First-principles data

HSE06 on r²SCAN geometries gives an O atom (bonded to 1 In, 1 Ga and 1 Zn at 1.80 to 2.22 Å) in amorphous InGaZnO4 (cooled at 270 K/ps) (defect-free, quenched sample 8) (remark: such values missed their lab check; a learned potential made the glass) a NQCC C_Q for ¹⁷O of 5.50 MHz.